First-principles data

When P migration along the O–Ge–O path (Ge substituting for Si⁴⁺) at the Si(001)/SiO₂ interface (model A, around site 31, Si–O–Si angles of 161° and 148°) is calculated with PET-MAD (a learned potential), the energy change in the hop is -0.560 eV and the migration barrier is 0.879 eV. We ran HSE06 (CP2K, on a learned potential's structure) on Ge migration along the O–Si⁴⁺–O path in a-SiO₂ containing an oxygen vacancy (around site 9, Si–O–Si angles 118° and 126°) and found that its energy change in the hop is -1.01 eV and its migration barrier is 0.0269 eV.